First-principles data

Task: estimate the r²SCAN result for CeSrH5 [Cc, monoclinic] (remark: the magnetic order is undecided).
Answer: maximum local magnetic moment 0.91 μB and saturation magnetisation μ_0M_s 0.13 T

Task: estimate the r²SCAN result for the (110) facet of LiZnP (lithium zinc phosphide) [F-43m, cubic].
Answer: surface energy 0.67 J/m2

Task: estimate the r²SCAN result for the (001) facet of Ni5Ba2Ge4 [C2/m, monoclinic] (no spin).
Answer: surface energy 0.52 J/m2

Q: What does r²SCAN give for the (10-11) surface of Ni2Rh7 [P-31m]?
A: The surface energy is 2.51 J/m2.

Q: What does rev-vdW-DF2 give for BeB2C2 [Pmmn, orthorhombic]?
A: The magnetic moment per atom is 0.00 μ_B/atom.

Q: What does r²SCAN give for MoTe2O7 [P21/c]?
A: The modulus of elasticity in shear is 23 GPa and the Young's modulus (Y) is 55 GPa.

Task: estimate the vdW-DF3-opt2 result for Ga2Se5 [C2/m].
Answer: cell volume per atom 24.6 Å³/atom

Q: What does r²SCAN give for MgNi3H6 [R-3m]?
A: The mass of H2 liberated in step 1 per unit mass of starting material is 1.46 %.

Task: estimate the r²SCAN result for Mn3Ga2Al [Cmmm].
Answer: formation enthalpy -0.27 eV/atom

Q: What does r2SCAN+rVV10 give for BeCd3S4 [I-42m, tetragonal]?
A: The formation enthalpy is -0.88 eV/atom.

Q: What does r²SCAN give for the (20-3) surface of Ni2V4O9 [Cc]?
A: The surface energy is 1.22 J/m2.

Q: What does revTPSS give for LaMnSi [P4/nmm]?
A: The cell volume per atom is 20.2 Å³/atom.